Computed values

the gas-phase EI fragmentation Co2(CO)8 + e⁻ → [Co(CO)4]⁺ + Co(CO)4 + 2e⁻ was studied in r²SCAN-D4//ωB97X-D3(BJ) (remark: not checked against measurements; the double hybrid and the other functionals disagree; a ground state's spin is unsure), where its thermodynamic threshold energy at 0 K equals 9.43 eV.